Computed values

## Ba$_2$ScNbO$_6$ [Amm2, No. 38]
DFT-PBE results
crystal density: 5.774 g/cm3
average distance from each atom to its closest neighbor: 2.151 Å
unit cell dimension a: 8.322 Å
lattice parameter b: 5.916 Å
unit-cell edge length c: 5.942 Å
average distance from the Sc site to its 6 nearest neighbors: 2.140 Å

## Pb$_3$ZrNb$_2$O$_9$ [Cm, No. 8]
DFT-PBEsol results
crystal density: 8.490 g/cm3
average distance from each atom to its closest neighbor: 2.132 Å
unit cell dimension a: 10.08 Å
lattice parameter b: 5.807 Å
unit-cell edge length c: 6.965 Å
β angle of the conventional unit cell: 90.29 deg

## AlB2-type TiB2 [P6/mmm]
DFT-PBE results
crystal density: 4.490 g/cm3
average distance from each atom to its closest neighbor: 1.961 Å
unit cell dimension a: 3.033 Å
unit-cell edge length c: 3.227 Å
average distance from the Ti site to its 12 nearest neighbors: 2.381 Å
experimental value: density 4.5 g/cm³ (pore-free), a = 3.024 Å (C32)

## Hf2TaNbN4 [P-6m2], P-6m2 order with 20% unlike pairs
DFT-r2SCAN results
crystal density: 12.90 g/cm3
average distance from each atom to its closest neighbor: 2.218 Å
unit cell dimension a: 3.040 Å
unit-cell edge length c: 22.09 Å

## InGaS$_3$ [Cm, No. 8]
DFT (LDA) results
crystal density: 4.571 g/cm3
average distance from each atom to its closest neighbor: 2.378 Å
unit cell dimension a: 15.54 Å
lattice parameter b: 3.718 Å
unit-cell edge length c: 7.220 Å
β angle of the conventional unit cell: 102.1 deg

## KInF$_4$ [I$\bar{4}$m2, No. 119]
DFT-PBE results
crystal density: 3.510 g/cm3
average distance from each atom to its closest neighbor: 2.137 Å
unit cell dimension a: 7.930 Å
unit-cell edge length c: 3.460 Å
average distance from the In site to its 4 nearest neighbors: 2.020 Å

## FeSi [P6$_3$/mmc, No. 194], started as wurtzite
DFT-PBEsol results
crystal density: 4.673 g/cm3
average distance from each atom to its closest neighbor: 2.245 Å
unit cell dimension a: 3.917 Å
unit-cell edge length c: 4.490 Å
closest interatomic contact involving iron: 2.245 Å
experimental value: FeSi (cubic, P213): density 6.1 g/cm³ (298 K)

## Sr$_2$FeH$_6$ [Fm$\bar{3}$m, No. 225]
DFT-PBE results
crystal density: 3.814 g/cm3
average distance from each atom to its closest neighbor: 1.847 Å
unit cell dimension a: 7.447 Å
average distance from the Sr site to its 12 nearest neighbors: 2.644 Å

## Ga$_4$NAs$_3$ [Cmmm, No. 65]
DFT-PBE results
crystal density: 6.176 g/cm3
average distance from each atom to its closest neighbor: 2.402 Å
unit cell dimension a: 7.341 Å
lattice parameter b: 10.45 Å
unit-cell edge length c: 3.629 Å
average distance from the Ga site to its 6 nearest neighbors: 2.608 Å

## WFeB [Fmmm, No. 69]
DFT-PBE results
crystal density: 12.54 g/cm3
average distance from each atom to its closest neighbor: 2.294 Å
unit cell dimension a: 4.568 Å
lattice parameter b: 7.597 Å
unit-cell edge length c: 7.649 Å
average distance from the W site to its 15 nearest neighbors: 2.672 Å

## C40 MoSi$_2$
DFT-PBE results
crystal density: 6.231 g/cm3
average distance from each atom to its closest neighbor: 2.567 Å
unit cell dimension a: 4.611 Å
unit-cell edge length c: 6.605 Å
average distance from the Mo site to its 10 nearest neighbors: 2.629 Å
experimental value: density 6.29 g/cm³ (C40, hexagonal, X-ray), a = 4.642, c = 6.529 Å (hexagonal C40, metastable phase)

## Cr$_3$SnO$_8$ [Pmmm, No. 47]
DFT-PBE results
crystal density: 5.334 g/cm3
average distance from each atom to its closest neighbor: 1.929 Å
unit cell dimension a: 3.007 Å
lattice parameter b: 6.452 Å
unit-cell edge length c: 6.461 Å
average distance from the Sn site to its 6 nearest neighbors: 2.032 Å